First-principles data

With r2SCAN+rVV10//rev-vdW-DF2, we obtain for the reaction Ru(PhEt)(chd)* → Ru(cyclo[CH2CHCHCHCHCH])(PhEt)* + H* on Ru(0001) precovered with 3.8 NH per nm² (1.59 nm² cell, PhEt: ethylbenzene, chd: 1,3-cyclohexadiene) (remark: the same calculation in rev-vdW-DF2 missed its lab check on clean surfaces' barriers; any barrier to entering the layer is left out) an E$_{TS}$ − E(gas-phase reactant) of -0.54 eV. With r2SCAN+rVV10//rev-vdW-DF2, we obtain for the reaction Mo(CH2CHCH2)Cp(CO)2* → Mo(CH2CHCH2)Cp(CO)* + CO* on Mo(110) precovered with 1.1 (Cp) per nm² (1.75 nm² surface supercell) (remark: the same calculation in rev-vdW-DF2 missed its lab check on clean surfaces' barriers) an E$_{TS}$ − E(gas-phase reactant) of -5.45 eV and a transition-state destabilization relative to the clean surface, both energies referenced to the gas (positive = less stable) of -0.12 eV. Calculations on bond scission in HCOOH* to give HCO* and OH* on Rh(111) with a pre-existing CH$_2$CHCH$_2$ adlayer of density 3.0 nm⁻² (1.01 nm² surface supercell) with r2SCAN+rVV10//rev-vdW-DF2 (remark: the same calculation in rev-vdW-DF2 missed its lab check on clean surfaces' barriers; any barrier to entering the layer is left out; the slab's lower magnetic state isn't used) yield an E$_{TS}$ − E(gas-phase reactant) of -0.59 eV.